Q: What does r²SCAN+rVV10 give for TlYTe4 (P4/mcc)?
A: The volume is 32.3 Å³ per atom.

Task: estimate the r²SCAN+rVV10 result for DySb3Se6 (P21/m).
Answer: volume 26.9 Å³ per atom

Q: What does r2SCAN give for Ca2Mg(CO3)3(11-1) surface (Cc)?
A: The surface energy is 0.79 J/m².

Q: What does r²SCAN+rVV10 give for BiIn2S4 (P4/nnc)?
A: The formation energy is -0.62 eV per atom.

Task: estimate the r2SCAN result for SmLu2Bi3 (P-3m1).
Answer: phonon-limited resistivity at 300 K 25.7 μΩ cm

Task: estimate the HSE06 result for MgMn4S5 (R-3m).
Answer: calculated least direct gap 3.16 eV

Task: estimate the r2SCAN result for Rh3B2 (R-3c).
Answer: formation energy -0.33 eV per atom

Task: estimate the r2SCAN result for KLiTlFeF6 (F-43m).
Answer: share of the positive part of the expansion at 300 K that modes with a negative Grüneisen parameter cancel, by r2SCAN 0.00 %

Q: What does optB86b-vdW give for LaMgSb2 (Pbcm)?
A: The density is 5.84 g/cm³, the energy above competing phases is 55 meV/atom and the states at Fermi level is 0.17 per eV per atom.

Task: estimate the r2SCAN result for MgHgCd2S4 (I-42m).
Answer: electrons' distance to the next band at their edge 2.38 eV, holes' least distance to the next band, among the states near their edge 0.00 eV, hole mass in the lightest direction 1.03 mₑ, hole mass in the heaviest direction 1.05 mₑ, distance from the holes' edge to the other spin's 0.00 eV and holes' distance to the next band at their edge 0.03 eV

Q: What does r2SCAN give for Ba4InO (Cmcm)?
A: The mean absorption of a small sphere in water from 400 to 700 nm is 26.8 μm² per μm³.

Q: What does r2SCAN give for spinel CaY2S4?
A: The volume is 27.1 Å³ per atom.